According to r²SCAN, Bi substituting for Ca in Ca3N2 [R-3c] (1 in 18) has a net spin moment of the cell of 1 μB and a largest spin moment on one atom of 0.133 μB.

According to GGA-PBEsol, a silver dopant on a silicon site in tribarium silicate [I4/mcm] (1 in 4) has a net spin moment of the cell of 1 μB and a largest spin moment on one atom of 0.229 μB.

According to r²SCAN, a zinc dopant on an aluminum site (6-fold site) in MgGaAlO$_{4}$ [Cm] (1 in 8) has a net spin moment of the cell of 1 μB and a largest spin moment on one atom of 0.249 μB.

According to r2SCAN+D3(BJ), a silicon dopant on an aluminum site in Ti$_{2}$AgAl$_{3}$ [R$\bar{3}$m] (1 in 12) (remark: doubtful) has a net spin moment of the cell of 6.009 μB.

According to r²SCAN, a cobalt dopant on a tin site in Ruddlesden-Popper barium orthostannate [I4/mmm] (1 in 5) (remark: doubtful) has a net spin moment of the cell of 5 μB and a largest spin moment on one atom of 3.230 μB.

At the GGA-PBEsol level, a tin substitutional on phosphorus in montebrasite (LiHAlPO5) (1 out of 4) shows a net spin moment of the cell of 1 μB and a largest spin moment on one atom of 0.396 μB.

According to r2SCANh, NaAgMnTe$_{2}$ [P3m1] has a net spin moment of the cell of 30 μB and a largest spin moment on one atom of 4.628 μB.

At the r2SCAN+D4 level, a sulfur dopant on a chlorine site (site 3 of 3) in Zn$_{2}$Cl$_{3}$Br [Pmm2] (1 in 12) shows a net spin moment of the cell of 1 μB and a largest spin moment on one atom of 0.543 μB.

At the LDA level, an indium dopant on a cadmium site in Rb$_{2}$CaCdF$_{6}$ [Fm$\bar{3}$m] (1 in 4) (remark: doubtful) shows a net spin moment of the cell of 0.000 μB and a largest spin moment on one atom of 0.000 μB.

According to r2SCAN+D3(BJ)-ATM, Sn substituting for As in BaPtAs2O8 [C2/m] (1 in 6) has a net spin moment of the cell of 1 μB and a largest spin moment on one atom of 0.338 μB.

According to GGA-PBEsol, a neutral vacancy on the bromine sublattice in rock-salt potassium bromide [Fm$\bar{3}$m] (54-atom cell) has a net spin moment of the cell of 1 μB and a largest spin moment on one atom of 0.016 μB.

At the GGA-PBEsol level, a silver dopant on a cadmium site (site 3 of 3) in Cd$_{3}$Hg$_{4}$ZnS$_{8}$ [Pm] (1 in 6) (remark: doubtful) shows a net spin moment of the cell of 0.247 μB and a largest spin moment on one atom of 0.032 μB.

At the r²SCAN level, a vanadium dopant on a molybdenum site in CaMo$_{2}$O$_{4}$ [Imma] (1 in 8) shows a net spin moment of the cell of 1 μB and a largest spin moment on one atom of 1.665 μB.

According to GGA-PBEsol, Er substituting for In in thortveitite-type In2Ge2O7 [C2/m] (1 in 6) has a net spin moment of the cell of 3 μB and a largest spin moment on one atom of 2.875 μB.

According to r2SCAN+D3(BJ)-ATM, a hydrogen dopant on an oxygen site (site 2 of 3) in β-K2SO4-type barium orthosilicate (1 in 16) has a net spin moment of the cell of 1 μB and a largest spin moment on one atom of 0.053 μB.

At the r2SCAN+rVV10 level, a lead dopant on a chromium site in Zn$_{2}$CrAl$_{3}$O$_{8}$ [R$\bar{3}$m] (1 in 4) shows a net spin moment of the cell of 10 μB and a largest spin moment on one atom of 2.562 μB.